bare cubic TaN(100), distorted, surface Ta atom (bonded to 5 N, and to O of the adsorbate; 0.7 Å below the adsorbate-free surface's top heavy atom; one of 2 alike) beside intact adsorbed hexafluoroacetylacetone (enol), coverage 0.65 per nm² by PBEsol ΔSCF on r2SCAN+rVV10 geometries (remark: its lab check passed, but had no case like this; the thin slab distorts; the surface is metastable, as it has a lower form; the slab is probably too thin, so it may be 0.4 eV off; its calibration, in a metal, may not carry over) → Ta 4f7/2 XPS peak position on a Fermi-referenced binding-energy scale calibrated with one measured line 23.90 eV
bilayer van der Waals heterostructure of SnSe$_2$ on ZrSe$_2$ with parallel AbC BcA stacking, atomic planes listed from the bottom, A/B/C for anions, layers strained to share one in-plane unit cell by optB86b-vdW (remark: not checked against measurements) → vacuum-aligned VBM (upper-side vacuum) -5.862 eV, E$_C$ − E$_{vac}$,top -5.500 eV
zinc-blende boron monophosphide (space group F$\bar{4}$3m), N atom occupying a P lattice site, uncharged by DFT (r2SCAN) → interatomic separation r(N-B) for the 4 B atoms closest to N 1.71 angstrom, harmonic nitrogen–boron stretch constant for the 4 closest boron atoms 2.7 eV/Å²
N(CH$_3$)$_3$ adsorbate on Al$_3$Ta(110), Al-terminated by detailed balance with unit sticking on r2SCAN+rVV10//rev-vdW-DF2 (remark: the same calculation in rev-vdW-DF2 missed its lab check on binding energies) → lg(k$_{des}$/s⁻¹) at T = 200 °C 5.2, lg(k$_{des}$/s⁻¹) at T = 300 °C 7.2, lg(k$_{des}$/s⁻¹) at T = 400 °C 8.5